First-principles data

The Ge_C–N_C center in diamond (carbon) (charge 0, spin 1/2, about Cs symmetry, nucleus: C with 4 C at 1.53 to 1.54 Å, 3.72 Å from the atom with the most spin, mean of 2 alike) was studied in PBEsol on HSE06 geometries, where its carbon-13 contact hyperfine coupling equals 15.3 MHz, its dipolar ¹³C hyperfine coupling constant T (A∥ = a_iso + 2T) equals 1.19 MHz and its Voronoi atomic spin population ρ equals 0.011 electrons.
Within r2SCAN on HSE06 geometries, the Mg_Si–Sc_Si center in 4H-silicon carbide (4H polytype, charge +1, spin 2, on the hexagonal site of Si and the quasi-cubic site of Si, about Cs symmetry, nucleus: C with 4 Si at 1.87 to 1.90 Å, 2.8 Å from the atom with the most spin, mean of 2 alike) (remark: the ground state is unsure; in a test radical the isotropic part was over 25% off the all-electron value) is found to have a carbon-13 contact hyperfine coupling of 5.13 MHz and a dipolar ¹³C hyperfine coupling constant T (A∥ = a_iso + 2T) of 1.85 MHz.